YAgMnCl6 (space group P-31c) by r2SCAN+U+rVV10 => electron density of states mass 2.3 m_e, effective density of conduction states at 300 K 8.8e+19 per cm³, distance to the next conduction band of its spin 0.25 eV, hole mass 2.7 m_e, hole density of states mass 3.3 m_e, effective density of valence states at 300 K 1.5e+20 per cm³
C14H12Br2O2 (space group C2/c) by r2SCAN+rVV10 => electron density of states mass 6.7 m_e, effective density of conduction states at 300 K 4.3e+20 per cm³, distance to the next conduction band 0.01 eV, hole mass 8.7 m_e, hole density of states mass 13 m_e, effective density of valence states at 300 K 1.2e+21 per cm³
Cs4TlMn3Br12 (space group Im-3m) by r2SCAN+U+rVV10 => electron density of states mass 0.25 m_e, effective density of conduction states at 300 K 3.2e+18 per cm³, distance to the next conduction band of its spin 3.30 eV, hole mass 1.3 m_e, hole density of states mass 1.2 m_e, effective density of valence states at 300 K 3.2e+19 per cm³
Y3ScO6 (space group Ia-3) by DFT (r2SCAN) => electron density of states mass 0.71 m_e, effective density of conduction states at 300 K 1.5e+19 per cm³, distance to the next conduction band 0.54 eV, hole mass 4.9 m_e, hole density of states mass 14 m_e, effective density of valence states at 300 K 1.3e+21 per cm³